compound	space group	case	theory	remark	ω_max(Γ) [cm-1]
Nb-Mo compound Nb2Mo3	No. 139	-	N12	without LO-TO splitting	263
In5NP3As	R3m	-	PBEsol	without LO-TO splitting	495
Zr-Rh-Fe-Co compound Zr3Rh6Fe2Co	No. 12	-	r2SCAN	not the ground state; doubtful; without LO-TO splitting	247
Hf3S5Se	No. 146	-	HSE06+D3(BJ)	without LO-TO splitting	338
AsOF	No. 33	+3% [001] uniaxial strain, lateral dimensions fixed	r²SCAN+D3(BJ)	without LO-TO splitting	809
CdZn5S4Te2	P3m1	-	PET-MAD-S 1.6 (machine-learned potential)	without LO-TO splitting	331
K3ClBr2	P-3m1	-	PBEsol	without LO-TO splitting	164
AuCuGa2O4 (gold copper gallium oxide)	No. 187	P = 4 GPa	MACE-MPA-0 (machine-learned potential)	without LO-TO splitting	660
Au2ZnSiS4	No. 31	(001) biaxial strain, ε∥ = -3.6%, ε⊥ = 0	PBEsol	without LO-TO splitting	548
CdZn3S3Te	No. 8	-1.5% strain applied along the [100] axis	PET-OMAD-S (machine-learned potential)	without LO-TO splitting	306
TiSnSe4	C2/m	+2.4% biaxial strain in the (100) plane	rVV10	without LO-TO splitting	244
ScPbIO6	No. 149	-	PBEsol	without LO-TO splitting	657
V-Fe compound V2Fe	No. 164	P = 7.5 GPa	PBEsol	without LO-TO splitting	332
potassium metaaluminate	No. 194	-	PBEsol	without LO-TO splitting	762
Ca2InGaN2 (calcium indium gallium nitride)	No. 99	P = 9 GPa	PET-OMat-S (machine-learned potential)	without LO-TO splitting	709
zirconium monosulfide	No. 109	-	BLYP	without LO-TO splitting	318
Pt-Ni compound PtNi	No. 166	ε_biax = +1% in the (11-20) plane	MEAM (force field)	without LO-TO splitting	220
Zr-V-Pb compound ZrVPb	No. 139	-	r2SCAN	without LO-TO splitting	263
K-Na-Bi compound K2NaBi	No. 194	-	HSE06	without LO-TO splitting	146
Mg2Zn2S3Te	No. 65	using the Mg2Cd2S3Te cell parameters	HSE06	without LO-TO splitting	261
Ti-Ir-Co compound TiIrCo4	No. 216	-	MACE-MPA-0 (machine-learned potential)	without LO-TO splitting	286
In2Al2AsSb3	No. 160	using the In2Al2PSb3 cell parameters	r2SCAN	without LO-TO splitting	353
Ga2NP	P-4m2	-	r2SCAN	without LO-TO splitting	551
Mg2SiSe4	Fd-3m	-	r2SCAN	without LO-TO splitting	397